First-principles data

| Formula | Space group | Case | Method | d(Ta–Ta) of the most stretched bond at a biaxial strain of 4% [Å] | d(Ta–Ta) of the most stretched bond at a biaxial strain of 5% [Å] | d(Ta–Ta) of the most stretched bond at a biaxial strain of 6% [Å] | d(Ta–Ta) of the most stretched bond at a biaxial strain of 8% [Å] | d(Ta–Ta) of the most stretched bond at a biaxial strain of 10% [Å] | d(Ta–Ta) of the most stretched bond at a biaxial strain of 12% [Å] |
|---|---|---|---|---|---|---|---|---|---|
| Ta | No. 229 | (100) biaxial tension, equal in-plane strains, zero out-of-plane normal stress | DFT-r2SCAN | 3.435 | 3.468 | 3.501 | 3.567 | 3.633 | 3.699 |